DFT results

With hybrid DFT (HSE06), we obtain for Y at the Hf position (Y$_{Hf}$) in CdI2-type HfS$_2$ (remark: not checked against measurements) a highest stable charge state of 0.00 e and a lowest stable charge state q of -1 e.
With r²SCAN with HSE06 band edges, we obtain for Re on Sn's site in rutile SnO2 (space group P42/mnm) a highest stable charge state of 3 e and a lowest stable charge state q of 0.00 e.